Computed values

Within DFT (PBEsol), diffusion of Ti-site Ta via Ti vacancies in rock salt TiN in Fm-3m (path: the lowest for long-range travel) (remark: a rival form or path lies close; it may have changed its form; not checked against measurements) is found to have a migration barrier at -2% biaxial strain in the (001) plane in the most favourable orientation of 5.025 eV.